Formula, Case, Method, Remark, C_Q (e²qQ/h) of ¹⁷O [MHz]
amorphous InGaZnO4 generated with a cooling rate of 3 K/ps, "O atom (bonded to 1 In, 1 Ga and 1 Zn; to 1 In and 1 Ga without the defect; 2.62 Å from the defect) at an O vacancy holding two H (charge 0; as two H on metals; the missing O was bonded to 2 In, 1 Ga and 1 Zn; nearest metals Ga at 1.7 Å, Zn at 2.0 Å, In at 2.2 Å, In at 2.6 Å and Zn at 3.3 Å)", HSE06 on r2SCAN geometries, such values missed their lab check; a learned potential made the glass, 4.26